Calculated properties

Calculations on InCrO3 [R3c, rhombohedral] with PBEsol yield a net magnetic moment of 0.00 μB per atom.